Ag2MgGeO4 (I-4, no. 82) was studied in HSE06, where its computed E_gap equals 1.98 eV.

Within r²SCAN+rVV10, Ba2TiS4 (barium titanium sulfide) (Pnma, no. 62) is found to have a computed E_gap of 2.40 eV.

Within r²SCAN, Li8Sb2Te (Immm, no. 71) is found to have a computed E_gap of 1.31 eV.

BaZn(CO3)F2 (P63/m, no. 176) was studied in HSE06, where its computed E_gap equals 7.15 eV.

Within r²SCAN+rVV10, phosphorus pentaselenide (P2Se5) (Fdd2, no. 43) is found to have a computed E_gap of 1.91 eV.

Within HSE06, CuMg2GaS4 (I-42m) is found to have a computed E_gap of 3.00 eV.

La3FeO6 (Cmc21) was studied in HSE06, where its computed E_gap equals 4.32 eV.

Within HSE06, Fe3O2(O2)3 (R-3m, no. 166) is found to have a computed E_gap of 0.07 eV.

Within r²SCAN, Ba10Gd2Y3Cu15O35 (P2/m, no. 10) is found to have a computed E_gap of 0.00 eV.

As16S17 (P1, no. 1) was studied in HSE06+D3, where its computed E_gap equals 2.41 eV.

Within r²SCAN+rVV10, CaZnSbH (P4/nmm, no. 129) is found to have a computed E_gap of 0.26 eV.

La3CuSiS7 (P63, no. 173) was studied in HSE06, where its computed E_gap equals 2.68 eV.

Within r²SCAN+rVV10, SrCa(CO3)2 (Pmc21, no. 26) is found to have a computed E_gap of 5.45 eV.

corundum-type Mg4Nb2O9 was studied in G0W0 with spin-orbit coupling, where its computed E_gap equals 6.07 eV.

AlSiCN (Pca21, no. 29) was studied in HSE06, where its computed E_gap equals 4.30 eV.

ilmenite-type MgSnO3 (R-3) was studied in HSE06, where its computed E_gap equals 4.59 eV. Experiment gives MgSnO3 (phase not stated) an optical gap of 3.38 eV (film, direct allowed, spray-deposited from 1:1 Mg:Sn solution, annealed at 500 C, Tauc plot).